- NiSi(111) slab with Ni/Si termination and a NO adsorbate layer, 1.16 nm² of surface per periodic cell: rev-vdW-DF2 (remark: not checked against measurements; the surface itself rearranges; lies above a mixture of thinner and denser layers in rev-vdW-DF2) average adsorption energy per adsorbate at a coverage of 6.0 nm⁻² (negative if bound) -2.34 eV
- C₆H₆(ads) on Mo(110), 1.75 nm² of surface per periodic cell: rev-vdW-DF2 (remark: not checked against measurements) average adsorption energy per adsorbate at a coverage of 0.6 nm⁻² (negative if bound) -2.59 eV, average adsorption energy per adsorbate at a coverage of 1.1 nm⁻² (negative if bound) -2.55 eV, average adsorption energy per adsorbate at a coverage of 1.7 nm⁻² (negative if bound) -2.50 eV, average adsorption energy per adsorbate at a coverage of 2.3 nm⁻² (negative if bound) -2.44 eV, average adsorption energy per adsorbate at a coverage of 2.9 nm⁻² (negative if bound) -1.90 eV